Relaxed structures from a DFT study of Zr on Al's site in Ga3AlP4 (P-43m)

They can include metastable forms and reference structures, such as a clean host or a free molecule. Learned potentials proposed many of the starting structures, and made any amorphous part.

A periodic cell (Al5Ga18P24Zr, charge +1), relaxed in r2SCAN with forces of up to 0.14 eV/Å left:
48
Lattice="-5.4595 -5.4595 5.4595 -5.4595 5.4595 5.4595 -5.4595 0 -10.9189" pbc="T T T"
P -6.811 1.354 -6.83
Zr -10.922 -5.428 -5.451
Ga -8.142 -2.683 -5.478
Al -5.448 0.001 -5.464
Ga -8.158 2.695 -5.435
P -6.803 -1.347 -4.088
P -9.549 1.355 -4.092
P -9.466 -3.996 -4.004
P -12.352 4.008 -4.025
Ga -13.619 0.022 -2.756
Ga -2.773 -0.019 -2.771
Ga -10.937 -2.678 -2.686
Ga -8.184 -0.002 -2.728
Ga -10.887 2.694 -2.693
Ga -5.466 2.727 -2.73
P -6.814 -4.08 -1.351
P -4.1 -1.368 -1.37
P -6.827 1.369 -1.374
P -9.546 4.092 -1.359
P -9.546 -1.342 -1.345
P -12.281 1.353 -1.348
Ga -8.189 -2.728 -0.001
Al -10.913 0.004 0.021
Al -5.467 0.003 -0.025
Ga -8.191 2.718 -0.002
P -9.565 -4.079 1.349
P -6.833 -1.342 1.342
P -4.099 1.353 1.345
P -12.281 -1.366 1.367
P -9.553 1.369 1.371
P -6.836 4.092 1.356
Ga -5.443 -2.679 2.682
Ga -8.196 -0.002 2.725
Ga -10.916 2.726 2.726
Ga -5.494 2.695 2.688
Ga -13.608 -0.019 2.769
Ga -2.762 0.021 2.755
P -6.909 -4.001 4.002
P -4.038 4.016 4.027
P -4.101 -1.361 4.102
P -9.576 -1.348 4.084
P -6.83 1.355 4.088
Ga -8.223 2.692 5.431
Ga -8.236 -2.685 5.474
Al -10.931 -0.001 5.463
Al -5.46 0.01 5.458
P -6.82 -1.359 6.815
P -9.57 1.352 6.829

A periodic cell (Al5Ga18P24Zr, charge -1, atomic moments summing to 1.1 μB), relaxed in r2SCAN with forces of up to 0.10 eV/Å left:
48
Lattice="-5.4595 -5.4595 5.4595 -5.4595 5.4595 5.4595 -5.4595 0 -10.9189" pbc="T T T"
P -6.917 -1.457 -9.459
P -6.808 1.351 -6.845
Ga -8.162 -2.698 -5.453
Al -5.447 0.005 -5.487
Ga -8.167 2.7 -5.476
P -6.79 -1.337 -4.098
P -9.553 1.363 -4.095
P -9.456 -3.997 -3.995
Ga -13.617 -0.008 -2.753
Ga -2.759 0.007 -2.77
Ga -10.906 -2.689 -2.708
Ga -5.459 -2.726 -2.725
Ga -8.188 0.001 -2.739
Ga -10.929 2.696 -2.703
P -4.09 -1.369 -1.376
P -6.823 1.368 -1.378
P -9.543 4.084 -1.365
P -6.808 -4.083 -1.334
P -9.556 -1.324 -1.335
P -12.285 1.343 -1.336
Ga -8.19 -2.714 -0.002
Al -10.929 0.004 0.035
Al -5.453 0.005 -0.033
Ga -8.191 2.72 -0.002
P -9.571 -4.083 1.331
P -6.823 -1.328 1.334
P -4.094 1.347 1.335
P -12.29 -1.371 1.377
P -9.557 1.369 1.377
P -6.839 4.082 1.361
Ga -10.92 -2.728 2.722
Ga -5.469 -2.693 2.703
Ga -8.189 0.001 2.734
Ga -5.45 2.701 2.703
Ga -13.619 0.009 2.765
Ga -2.764 -0.007 2.751
P -6.922 -3.999 3.99
P -4.113 -1.36 4.114
P -9.59 -1.334 4.093
P -6.827 1.364 4.093
Ga -8.218 -2.696 5.442
Zr -5.466 -5.445 5.465
Al -10.935 0.003 5.485
Al -5.462 0.005 5.46
Ga -8.216 2.697 5.473
P -6.811 -1.362 6.803
P -9.573 1.347 6.84
P -9.469 -1.446 9.465

A periodic cell (Al5Ga18P24Zr, charge -3), relaxed in r2SCAN:
48
Lattice="-5.4595 -5.4595 5.4595 -5.4595 5.4595 5.4595 -5.4595 0 -10.9189" pbc="T T T"
P -6.825 1.335 -6.853
Ga -8.181 -2.734 -5.468
Al -5.465 -0.007 -5.493
Ga -8.187 2.708 -5.496
P -6.809 -1.347 -4.109
P -9.568 1.359 -4.113
P -4.13 1.364 -4.144
P -9.462 -4.052 -4.011
Ga -8.201 -0.003 -2.754
Ga -2.782 -0.02 -2.798
Ga -10.908 -2.725 -2.73
Ga -5.469 -2.729 -2.735
Ga -10.935 2.686 -2.711
Ga -5.463 2.726 -2.741
P -4.109 -1.371 -1.381
P -6.832 1.355 -1.385
P -9.554 4.081 -1.366
P -6.811 -4.091 -1.337
P -9.564 -1.333 -1.347
P -12.285 1.316 -1.346
Ga -8.199 -2.717 -0.011
Al -10.926 -0.013 0.03
Al -5.472 -0.008 -0.035
Zr -0.043 -0.009 0.025
Ga -8.197 2.716 -0.009
P -6.831 -1.343 1.335
P -4.108 1.334 1.333
P -6.846 4.079 1.346
P -12.287 -1.382 1.371
P -9.564 1.359 1.369
P -1.48 -1.451 1.464
Ga -5.467 -2.73 2.707
Ga -8.191 -0.003 2.729
Ga -5.45 2.708 2.709
Ga -13.608 -0.021 2.769
Ga -2.79 -0.005 2.754
P -6.925 -4.051 3.981
P -4.13 -1.378 4.116
P -9.593 -1.337 4.086
P -6.827 1.358 4.092
Ga -8.214 -2.728 5.426
Al -10.941 -0.009 5.471
Al -5.47 -0.012 5.451
Ga -8.227 2.684 5.465
P -6.804 -1.393 6.779
P -9.574 1.319 6.834
Ga -8.142 -0.023 8.142
P -9.493 -1.388 9.472

A periodic cell (Al5Ga18P24Zr, charge -3, atomic moments summing to 1 μB), relaxed in r2SCAN with forces of up to 0.13 eV/Å left:
48
Lattice="-5.4595 -5.4595 5.4595 -5.4595 5.4595 5.4595 -5.4595 0 -10.9189" pbc="T T T"
P -6.791 1.342 -6.857
Al -5.447 0.005 -5.485
Ga -8.154 2.688 -5.485
Ga -8.178 -2.688 -5.444
P -6.791 -1.326 -4.096
P -9.555 1.364 -4.097
P -9.476 -4.024 -4.028
Ga -2.746 0.027 -2.756
Ga -10.897 -2.693 -2.729
Ga -5.455 -2.716 -2.729
Ga -13.62 -0.006 -2.746
Ga -8.191 0.009 -2.738
Ga -10.93 2.687 -2.689
P -4.084 -1.369 -1.369
P -6.821 1.374 -1.371
P -9.55 4.088 -1.369
P -6.802 -4.069 -1.334
P -9.556 -1.327 -1.339
P -12.296 1.34 -1.319
Ga -8.188 -2.703 -0.004
Al -10.93 -0.004 0.032
Al -5.453 0 -0.032
Ga -8.19 2.728 -0.002
P -9.576 -4.07 1.329
P -6.823 -1.326 1.335
P -4.083 1.345 1.317
P -12.293 -1.375 1.368
P -9.56 1.373 1.37
P -6.832 4.087 1.365
P -1.483 -1.478 1.482
Ga -10.922 -2.72 2.724
Ga -5.473 -2.69 2.719
Ga -8.186 0.009 2.731
Ga -2.762 -0.001 2.745
Ga -5.443 2.696 2.692
Ga -13.627 0.025 2.751
P -6.893 -4.018 4.016
P -9.59 -1.324 4.09
P -4.118 -1.341 4.118
P -6.825 1.364 4.094
Ga -8.201 -2.685 5.432
Al -10.935 0.003 5.484
Al -5.463 0.008 5.461
Ga -8.23 2.683 5.476
Zr -5.48 5.408 5.476
P -6.807 -1.344 6.803
P -9.586 1.337 6.852
P -9.459 -1.452 9.458

A periodic cell (Al5Ga18P24Zr, charge -2, atomic moments summing to 0.7 μB), relaxed in r2SCAN:
48
Lattice="-5.4595 -5.4595 5.4595 -5.4595 5.4595 5.4595 -5.4595 0 -10.9189" pbc="T T T"
P -6.806 1.348 -6.85
Ga -8.164 -2.693 -5.458
Al -5.455 0.005 -5.493
Ga -8.166 2.704 -5.482
P -6.791 -1.338 -4.097
P -9.551 1.363 -4.095
P -9.453 -4.007 -4
Ga -2.759 0.004 -2.771
Ga -10.906 -2.686 -2.714
Ga -13.616 -0.01 -2.749
Ga -8.19 0.005 -2.74
Ga -10.929 2.701 -2.705
Ga -5.46 2.72 -2.733
P -4.093 -1.375 -1.377
P -6.823 1.367 -1.371
P -9.542 4.082 -1.364
P -6.802 -4.083 -1.326
P -9.553 -1.329 -1.333
P -12.28 1.341 -1.335
Ga -8.192 -2.726 -0.001
Al -10.932 -0.002 0.032
Al -5.449 0.002 -0.027
Ga -8.191 2.712 -0.001
P -9.582 -4.085 1.328
P -6.827 -1.333 1.333
P -4.09 1.348 1.33
P -12.286 -1.38 1.38
P -9.561 1.369 1.374
P -6.838 4.078 1.36
P -1.457 -1.446 1.456
Ga -5.465 -2.689 2.705
Ga -8.187 0.007 2.734
Ga -2.765 -0.007 2.747
Ga -10.921 2.723 2.733
Ga -5.444 2.708 2.705
Ga -13.617 0.008 2.764
P -6.921 -4.008 3.989
P -9.592 -1.331 4.09
P -4.115 -1.346 4.116
P -6.826 1.363 4.091
Ga -8.212 -2.686 5.44
Zr -5.473 -5.439 5.47
Al -10.93 0.002 5.491
Al -5.462 0.008 5.46
Ga -8.216 2.698 5.475
P -6.81 -1.348 6.804
P -9.572 1.343 6.842
P -9.477 -1.425 9.476

A periodic cell (Al5Ga18P24Zr, charge -2, atomic moments summing to 1.4 μB), relaxed in r2SCAN with forces of up to 0.13 eV/Å left:
48
Lattice="-5.4595 -5.4595 5.4595 -5.4595 5.4595 5.4595 -5.4595 0 -10.9189" pbc="T T T"
P -6.792 1.342 -6.852
Al -5.438 0.004 -5.479
Ga -8.153 2.684 -5.481
Ga -8.179 -2.695 -5.44
P -6.792 -1.324 -4.097
P -9.556 1.368 -4.095
P -9.486 -4.017 -4.029
P -12.405 3.967 -3.972
Ga -13.62 -0.002 -2.751
Ga -2.746 0.032 -2.755
Ga -10.899 -2.696 -2.724
Ga -5.453 -2.704 -2.729
Ga -8.188 0.006 -2.736
Ga -10.934 2.681 -2.683
P -4.08 -1.364 -1.369
P -6.82 1.377 -1.377
P -9.549 4.092 -1.373
P -6.808 -4.068 -1.342
P -9.559 -1.321 -1.341
P -12.302 1.338 -1.317
Ga -8.187 -2.688 -0.004
Al -10.927 0 0.037
Al -5.455 0.002 -0.038
Ga -8.19 2.739 -0.003
P -9.566 -4.068 1.333
P -6.819 -1.322 1.336
P -4.082 1.343 1.319
P -12.297 -1.367 1.368
P -9.556 1.374 1.371
P -6.834 4.092 1.368
Ga -10.922 -2.706 2.722
Ga -5.476 -2.696 2.719
Ga -13.631 0.03 2.749
Ga -8.188 0.006 2.73
Ga -2.762 0 2.75
Ga -5.447 2.687 2.686
P -6.89 -4.014 4.021
P -3.989 3.984 3.983
P -4.117 -1.354 4.117
P -9.586 -1.324 4.093
P -6.826 1.368 4.096
Ga -8.201 -2.694 5.433
Al -10.944 0.003 5.477
Al -5.462 0.009 5.46
Ga -8.232 2.68 5.477
Zr -5.474 5.391 5.47
P -6.804 -1.356 6.801
P -9.59 1.338 6.852

A periodic cell (Al5Ga18P24Zr, atomic moments summing to 0.6 μB), relaxed in r2SCAN with forces of up to 0.13 eV/Å left:
48
Lattice="-5.4595 -5.4595 5.4595 -5.4595 5.4595 5.4595 -5.4595 0 -10.9189" pbc="T T T"
P -6.79 1.347 -6.847
Ga -8.146 -2.67 -5.459
Al -5.435 0.008 -5.473
Ga -8.152 2.677 -5.462
P -6.786 -1.33 -4.09
P -9.547 1.351 -4.09
P -9.46 -3.973 -4.008
Ga -2.75 -0.008 -2.754
Ga -10.914 -2.672 -2.698
Ga -13.637 0.005 -2.738
Ga -8.184 -0.002 -2.728
Ga -10.912 2.679 -2.692
Ga -5.464 2.731 -2.732
P -6.824 -4.08 -1.355
P -4.091 -1.373 -1.369
P -6.822 1.372 -1.375
P -9.548 4.083 -1.365
P -9.553 -1.327 -1.333
P -12.295 1.348 -1.332
Ga -8.19 -2.718 -0.002
Al -10.928 0.006 0.031
Al -5.454 0.007 -0.031
Ga -8.19 2.72 -0.001
P -6.827 -1.329 1.331
P -4.085 1.35 1.33
P -9.556 -4.08 1.352
P -12.29 -1.375 1.367
P -9.557 1.371 1.372
P -6.832 4.084 1.363
Ga -5.464 -2.673 2.694
Ga -8.195 -0.002 2.725
Ga -2.744 0.005 2.736
Ga -10.916 2.731 2.728
Ga -5.468 2.681 2.69
Ga -13.63 -0.008 2.751
P -6.918 -3.974 4.004
P -4.021 3.975 4.018
P -9.594 -1.328 4.087
P -4.097 -1.348 4.099
P -6.833 1.351 4.088
Zr -5.465 -5.446 5.464
Ga -8.234 -2.67 5.453
Al -10.946 0.008 5.472
Al -5.461 0.008 5.459
Ga -8.23 2.676 5.458
P -6.824 -1.348 6.819
P -9.589 1.345 6.845
P -6.905 3.969 6.904

A periodic cell (Al11Ga36P48Zr, charge +1), relaxed in r2SCAN:
96
Lattice="5.4595 10.9189 5.4595 5.4595 5.4595 -10.9189 -5.4595 10.9189 -5.4595" pbc="T T T"
Ga 0.02 13.612 -13.606
P 1.366 15.019 -12.278
Ga 2.694 8.231 -10.897
Al 0.01 10.927 -10.918
Ga 2.736 13.65 -10.913
Al 0 16.38 -10.911
Ga 2.729 19.108 -10.912
P 4.091 9.569 -9.551
P 1.364 12.292 -9.557
P -1.369 15.019 -9.555
P 4.093 15.02 -9.554
P 1.362 17.746 -9.557
P 4.091 20.481 -9.552
Ga -0.004 8.2 -8.185
Ga 2.726 10.933 -8.184
Ga -2.684 10.952 -8.239
Ga 5.451 13.646 -8.193
Ga 0.006 13.657 -8.194
Ga 2.73 16.383 -8.19
Ga 5.453 19.107 -8.191
Ga 2.725 21.838 -8.187
Ga 2.681 5.492 -8.143
Ga 5.437 8.237 -8.145
P 4.094 6.831 -6.814
P 1.366 9.56 -6.829
P 6.83 9.574 -6.807
P -1.355 12.29 -6.826
P 4.094 12.289 -6.82
P 1.369 15.016 -6.831
P 6.815 15.018 -6.829
P 4.097 17.745 -6.824
P 1.362 20.475 -6.826
P 6.815 20.485 -6.836
P 4.089 23.193 -6.808
Ga 2.732 2.739 -5.463
Ga 2.725 8.198 -5.453
Al 0.008 10.921 -5.461
Al 5.443 10.919 -5.452
Ga 8.144 13.61 -5.482
Ga -2.685 13.697 -5.483
Ga 2.727 13.651 -5.459
Al 0.007 16.379 -5.476
Al 5.452 16.379 -5.46
Ga 2.731 19.112 -5.467
Al 0.002 5.466 -5.449
Ga -2.685 8.153 -5.44
P 1.363 6.833 -4.096
P -1.357 9.56 -4.093
P 4.089 9.556 -4.091
P 1.362 12.287 -4.099
P 6.805 12.276 -4.09
P -1.347 15.034 -4.09
P 4.094 15.016 -4.097
P 1.371 17.735 -4.115
P 6.812 17.753 -4.098
P 4.108 20.475 -4.115
P -4.02 12.379 -4.022
P 9.453 14.93 -3.998
Ga 0.023 2.771 -2.767
Ga -0.022 19.069 -2.774
Ga -2.724 5.465 -2.724
Ga 2.735 5.473 -2.734
Ga 0.007 8.191 -2.723
Ga 5.46 8.191 -2.733
Ga -2.69 10.909 -2.691
Ga 2.728 10.924 -2.73
Ga 0.006 13.648 -2.731
Ga 5.452 13.652 -2.729
Ga 2.732 16.379 -2.734
P 1.461 20.39 -1.466
P 1.368 4.11 -1.37
P -1.361 6.83 -1.362
P 4.099 6.83 -1.367
P 1.367 9.561 -1.365
P -1.351 12.294 -1.351
P 4.094 12.286 -1.363
P 1.366 15.022 -1.371
P 6.805 15.015 -1.352
P -1.364 17.74 -1.365
P 4.112 17.732 -1.37
Al 0.002 5.467 0.001
Ga 2.727 8.187 -0.008
Al 0.001 10.913 0.001
Al 5.459 10.919 -0.009
Ga 2.727 13.649 -0.008
Al 0 16.371 0
Zr 0.01 21.803 0.011
P 1.363 6.83 1.361
P 4.091 9.559 1.356
P 1.354 12.292 1.352
P 6.82 12.291 1.351
P 4.084 15.025 1.355
P 1.365 17.742 1.362
Ga 2.724 5.463 2.724
Ga 2.695 10.907 2.695
P 4.033 12.36 4.031

A periodic cell (Al11Ga36P48Zr, charge -1, atomic moments summing to 1.1 μB), relaxed in r2SCAN:
96
Lattice="5.4595 10.9189 5.4595 5.4595 5.4595 -10.9189 -5.4595 10.9189 -5.4595" pbc="T T T"
P 1.364 15.012 -12.288
Ga 2.725 13.647 -10.923
Al -0.004 16.372 -10.928
Ga 2.729 19.112 -10.916
P 4.09 9.556 -9.553
P 1.362 12.279 -9.563
P -1.367 15.013 -9.558
P 4.097 15.01 -9.559
P 1.359 17.74 -9.561
P 4.095 20.481 -9.554
Ga 5.471 8.216 -8.157
Ga 2.728 10.917 -8.192
Ga -0.003 13.637 -8.196
Ga 5.461 13.645 -8.184
Ga 2.733 16.375 -8.195
Ga 5.459 19.107 -8.191
Ga 2.726 21.837 -8.181
Ga 5.438 24.536 -8.163
P 4.092 6.823 -6.825
P 1.363 9.554 -6.827
P 6.826 9.586 -6.799
P -1.365 12.283 -6.828
P 4.093 12.278 -6.821
P 1.365 15.006 -6.84
P 6.827 15.007 -6.825
P 4.102 17.734 -6.827
P 1.361 20.469 -6.823
P 6.804 20.496 -6.836
P 4.084 23.183 -6.793
Ga 2.724 8.177 -5.464
Al -0.008 10.912 -5.465
Ga 2.73 13.648 -5.463
Al 0.018 16.375 -5.476
Al 5.471 16.371 -5.46
Ga 2.745 19.108 -5.466
Ga 8.159 19.134 -5.471
Al 5.46 21.832 -5.462
Al 5.444 10.915 -5.442
Ga 8.166 13.616 -5.435
Ga -2.697 13.677 -5.449
P 1.356 6.821 -4.099
P 4.079 9.546 -4.095
P -1.367 9.552 -4.096
P 1.359 12.282 -4.103
P 6.789 12.264 -4.079
P -1.337 15.046 -4.094
P 4.098 15.011 -4.098
P 1.382 17.724 -4.131
P 6.828 17.74 -4.098
P 4.127 20.464 -4.117
P -4.008 12.382 -4.01
P 9.476 14.93 -4.014
Ga 0.024 19.075 -2.753
Ga 2.757 21.814 -2.756
Ga 2.727 5.457 -2.733
Ga -0.003 8.187 -2.734
Ga 5.457 8.187 -2.732
Ga -2.709 10.929 -2.709
Ga 2.724 10.917 -2.728
Ga 5.454 13.649 -2.715
Ga 0.004 13.652 -2.732
Ga 2.738 16.378 -2.734
Ga 8.165 16.354 -2.703
Ga 5.468 19.098 -2.738
P 1.367 4.097 -1.371
P -1.363 6.823 -1.364
P 4.099 6.819 -1.368
P 1.361 9.551 -1.364
P -1.349 12.291 -1.35
P 4.092 12.275 -1.359
P 1.366 15.021 -1.366
P -1.363 17.746 -1.364
P 4.126 17.723 -1.376
P 1.447 20.389 -1.444
P 6.803 15.004 -1.333
Zr -0.003 0.011 -0.005
Al -0.002 5.449 -0.003
Ga 2.735 8.186 0.001
Al -0.002 10.916 -0.003
Al 5.46 10.912 0.009
Ga 2.729 13.648 -0.001
Ga 8.181 13.638 0.009
Al 0.003 16.386 0.001
Al 5.457 16.372 0.001
Ga 2.757 19.078 -0.021
P 1.344 12.287 1.343
P 4.084 15.036 1.345
P 1.359 6.822 1.358
P 4.096 9.547 1.366
P 6.822 12.279 1.367
P 1.365 17.75 1.363
Ga 2.735 5.469 2.734
Ga 2.705 10.925 2.704
Ga 5.45 13.672 2.699
Ga 2.725 16.381 2.724
P 4.002 12.377 4.001

A periodic cell (Al11Ga36P48Zr, atomic moments summing to 0.6 μB), relaxed in r2SCAN:
96
Lattice="5.4595 10.9189 5.4595 5.4595 5.4595 -10.9189 -5.4595 10.9189 -5.4595" pbc="T T T"
P 1.427 17.844 -14.938
Ga 2.742 16.38 -13.629
P 1.363 15.01 -12.284
P 4.102 17.746 -12.272
Ga 2.71 8.216 -10.914
Ga 2.728 13.646 -10.917
Al -0.002 16.371 -10.92
Ga 2.728 19.107 -10.912
Zr 5.46 27.257 -10.915
P 1.36 12.28 -9.56
P -1.369 15.013 -9.555
P 4.097 15.012 -9.556
P 1.36 17.739 -9.558
P 6.823 23.197 -9.554
P 4.092 9.562 -9.548
P 4.096 20.472 -9.549
Ga 2.705 5.461 -8.155
Ga 2.729 10.924 -8.189
Ga 8.187 10.922 -8.188
Ga -0.005 13.638 -8.195
Ga 5.461 13.647 -8.185
Ga 2.73 16.374 -8.193
Ga 5.461 19.099 -8.187
Ga 2.729 21.831 -8.181
Ga 5.462 8.231 -8.145
Ga 5.454 24.514 -8.141
P 4.096 6.826 -6.817
P 1.364 9.554 -6.829
P 6.829 9.584 -6.794
P -1.369 12.279 -6.823
P 4.095 12.283 -6.819
P 1.364 15.002 -6.839
P 6.831 15.013 -6.825
P 4.1 17.732 -6.825
P 1.363 20.467 -6.825
P 6.816 20.482 -6.831
P 4.086 23.169 -6.787
Al 0.001 5.462 -5.461
Ga 2.725 8.187 -5.458
Al -0.003 10.912 -5.463
Ga 2.729 13.647 -5.46
Ga 8.164 13.609 -5.461
Ga -2.706 13.68 -5.465
Al 0.007 16.364 -5.482
Al 5.465 16.37 -5.458
Ga 2.735 19.101 -5.467
Al 5.463 21.823 -5.452
Ga 2.728 24.561 -5.456
Al 5.447 10.92 -5.442
P 1.358 6.827 -4.1
P -1.373 9.556 -4.097
P 4.086 9.55 -4.093
P 1.36 12.28 -4.102
P 6.806 12.268 -4.083
P -1.351 15.032 -4.095
P 4.097 15.009 -4.096
P 1.377 17.707 -4.136
P 6.828 17.739 -4.099
P 4.11 20.458 -4.108
P 9.467 14.906 -3.985
Ga 0.007 19.051 -2.778
Ga 2.756 21.837 -2.763
Ga -2.728 5.459 -2.731
Ga 2.728 5.465 -2.735
Ga -0.004 8.19 -2.732
Ga 5.458 8.186 -2.731
Ga 2.726 10.917 -2.729
Ga 0 13.644 -2.734
Ga 5.459 13.648 -2.722
Ga 2.733 16.372 -2.734
Ga 5.463 19.101 -2.731
P 1.449 20.369 -1.473
P 1.366 4.104 -1.375
P -1.364 6.825 -1.363
P 4.098 6.821 -1.368
P 1.361 9.554 -1.366
P 4.097 12.276 -1.363
P 1.364 15.011 -1.37
P -1.361 17.733 -1.367
P 4.112 17.726 -1.372
P 6.812 15.008 -1.345
Al 0 5.457 -0.001
Ga 2.731 8.185 -0.003
Al 0 10.914 0
Al 5.46 10.91 0
Ga 2.731 13.645 -0.006
Al 0.001 16.369 0.001
Ga 2.756 19.073 0
P 4.085 15.034 1.341
P 1.361 6.825 1.36
P 4.096 9.547 1.362
P 1.358 12.284 1.351
P 6.819 12.281 1.358
Ga 2.718 10.916 2.709
Ga 5.461 13.686 2.688
P 4.036 12.373 4.018

A periodic cell (Al5Ga18P24Zr, charge +1), relaxed in HSE06:
48
Lattice="-5.4595 -5.4595 5.4595 -5.4595 5.4595 5.4595 -5.4595 0 -10.9189" pbc="T T T"
P -6.811 1.354 -6.83
Zr -10.922 -5.428 -5.451
Ga -8.142 -2.683 -5.478
Al -5.448 0.001 -5.464
Ga -8.158 2.695 -5.435
P -6.803 -1.347 -4.088
P -9.549 1.355 -4.092
P -9.466 -3.996 -4.004
P -12.352 4.008 -4.025
Ga -13.619 0.022 -2.756
Ga -2.773 -0.019 -2.771
Ga -10.937 -2.678 -2.686
Ga -8.184 -0.002 -2.728
Ga -10.887 2.694 -2.693
Ga -5.466 2.727 -2.73
P -6.814 -4.08 -1.351
P -4.1 -1.368 -1.37
P -6.827 1.369 -1.374
P -9.546 4.092 -1.359
P -9.546 -1.342 -1.345
P -12.281 1.353 -1.348
Ga -8.189 -2.728 -0.001
Al -10.913 0.004 0.021
Al -5.467 0.003 -0.025
Ga -8.191 2.718 -0.002
P -9.565 -4.079 1.349
P -6.833 -1.342 1.342
P -4.099 1.353 1.345
P -12.281 -1.366 1.367
P -9.553 1.369 1.371
P -6.836 4.092 1.356
Ga -5.443 -2.679 2.682
Ga -8.196 -0.002 2.725
Ga -10.916 2.726 2.726
Ga -5.494 2.695 2.688
Ga -13.608 -0.019 2.769
Ga -2.762 0.021 2.755
P -6.909 -4.001 4.002
P -4.038 4.016 4.027
P -4.101 -1.361 4.102
P -9.576 -1.348 4.084
P -6.83 1.355 4.088
Ga -8.223 2.692 5.431
Ga -8.236 -2.685 5.474
Al -10.931 -0.001 5.463
Al -5.46 0.01 5.458
P -6.82 -1.359 6.815
P -9.57 1.352 6.829

A periodic cell (Al5Ga18P24Zr, net moment 1 μB), relaxed in HSE06 with forces of up to 0.13 eV/Å left:
48
Lattice="-5.4595 -5.4595 5.4595 -5.4595 5.4595 5.4595 -5.4595 0 -10.9189" pbc="T T T"
P -6.788 1.337 -6.842
Ga -8.148 -2.677 -5.46
Al -5.429 0.004 -5.471
Ga -8.156 2.677 -5.469
P -6.791 -1.328 -4.094
P -9.551 1.353 -4.092
P -9.473 -3.979 -4.017
Ga -10.916 -2.677 -2.696
Ga -5.456 -2.722 -2.731
Ga -13.641 -0.001 -2.735
Ga -8.185 0.003 -2.728
Ga -2.75 -0.001 -2.749
Ga -10.92 2.678 -2.693
P -6.822 -4.077 -1.355
P -4.084 -1.375 -1.364
P -6.823 1.376 -1.372
P -9.55 4.087 -1.375
P -9.555 -1.326 -1.335
P -12.293 1.337 -1.327
Ga -8.19 -2.714 -0.002
Al -10.924 0.004 0.036
Al -5.457 0.004 -0.037
Ga -8.19 2.731 -0.002
P -6.825 -1.326 1.333
P -4.088 1.338 1.325
P -9.558 -4.077 1.352
P -12.295 -1.375 1.362
P -9.555 1.377 1.369
P -6.831 4.086 1.372
Ga -10.924 -2.721 2.728
Ga -5.463 -2.677 2.693
Ga -13.63 -0.001 2.745
Ga -8.195 0.003 2.725
Ga -2.74 -0.001 2.733
Ga -5.46 2.68 2.692
P -6.905 -3.98 4.013
P -4.035 3.986 4.031
P -9.589 -1.328 4.092
P -4.099 -1.349 4.099
P -6.829 1.353 4.09
Zr -5.464 -5.441 5.463
Ga -8.231 -2.677 5.454
Al -10.952 0.004 5.47
Al -5.461 0.006 5.459
Ga -8.225 2.675 5.466
P -6.822 -1.349 6.818
P -9.593 1.335 6.841
P -6.89 3.981 6.891

A periodic cell (Al5Ga18P24Zr, charge -1, net moment 2 μB), relaxed in HSE06 with forces of up to 0.12 eV/Å left:
48
Lattice="-5.4595 -5.4595 5.4595 -5.4595 5.4595 5.4595 -5.4595 0 -10.9189" pbc="T T T"
P -6.8 1.335 -6.848
Al -5.442 0.001 -5.485
Ga -8.166 2.696 -5.491
Ga -8.163 -2.699 -5.444
P -6.794 -1.329 -4.094
P -9.56 1.373 -4.102
P -9.462 -4.007 -4.003
Ga -2.76 0.016 -2.767
Ga -10.902 -2.697 -2.709
Ga -5.454 -2.718 -2.724
Ga -13.62 -0.023 -2.749
Ga -8.197 0.011 -2.741
Ga -10.943 2.693 -2.699
P -4.08 -1.369 -1.369
P -6.825 1.373 -1.378
P -9.546 4.085 -1.374
P -6.806 -4.076 -1.334
P -9.558 -1.322 -1.337
P -12.293 1.332 -1.328
Ga -8.191 -2.708 -0.002
Al -10.927 0.004 0.038
Al -5.454 0.004 -0.039
Ga -8.19 2.731 -0.002
P -9.577 -4.077 1.332
P -6.823 -1.322 1.335
P -4.087 1.334 1.326
P -12.298 -1.371 1.366
P -9.554 1.373 1.375
P -6.834 4.084 1.37
Ga -10.926 -2.718 2.722
Ga -5.476 -2.696 2.704
Ga -8.184 0.011 2.739
Ga -2.76 -0.022 2.746
Ga -5.436 2.697 2.698
Ga -13.619 0.015 2.761
P -6.915 -4.008 3.998
P -4.024 4.019 4.018
P -4.116 -1.366 4.117
P -9.587 -1.329 4.093
P -6.819 1.373 4.098
Ga -8.214 -2.699 5.438
Zr -5.467 -5.439 5.465
Al -10.94 0.002 5.483
Al -5.46 0.005 5.458
Ga -8.217 2.693 5.486
P -6.803 -1.366 6.799
P -9.581 1.334 6.847
P -6.904 4.008 6.905

A periodic cell (Al5Ga18P24Zr, charge -3), relaxed in HSE06 with forces of up to 0.12 eV/Å left:
48
Lattice="-5.4595 -5.4595 5.4595 -5.4595 5.4595 5.4595 -5.4595 0 -10.9189" pbc="T T T"
P -6.813 1.329 -6.856
Ga -8.186 -2.734 -5.462
Al -5.457 -0.009 -5.489
Ga -8.192 2.701 -5.511
P -6.811 -1.341 -4.109
P -9.568 1.362 -4.115
P -4.131 1.375 -4.141
P -9.461 -4.068 -4.014
Ga -8.204 0.001 -2.751
Ga -2.786 -0.026 -2.8
Ga -10.903 -2.73 -2.737
Ga -5.468 -2.719 -2.736
Ga -10.948 2.68 -2.715
P -4.098 -1.381 -1.373
P -6.834 1.362 -1.382
P -9.562 4.077 -1.376
P -6.808 -4.085 -1.336
P -9.569 -1.332 -1.348
P -12.294 1.311 -1.338
Ga -8.199 -2.708 -0.011
Al -10.927 -0.013 0.034
Al -5.471 -0.011 -0.043
Zr -0.047 -0.001 0.03
Ga -8.202 2.724 -0.01
P -6.829 -1.338 1.335
P -4.105 1.327 1.322
P -12.298 -1.388 1.358
P -9.565 1.363 1.37
P -6.839 4.071 1.354
P -1.472 -1.436 1.457
Ga -10.93 -2.723 2.718
Ga -5.476 -2.732 2.714
Ga -8.19 0.001 2.731
Ga -5.434 2.706 2.712
Ga -13.602 -0.026 2.771
Ga -2.787 -0.001 2.752
P -6.923 -4.069 3.984
P -4.129 -1.38 4.114
P -9.589 -1.339 4.088
P -6.822 1.363 4.091
Ga -8.206 -2.733 5.425
Al -5.468 -0.012 5.45
Al -10.946 -0.014 5.47
Ga -8.22 2.678 5.477
P -6.8 -1.393 6.779
P -9.586 1.315 6.838
Ga -8.146 -0.021 8.142
P -9.499 -1.371 9.481
